Simulation summary

ScAuIn (P-62c) by DFT-r2SCAN -> mean energy of a set of vacancies 0.92 eV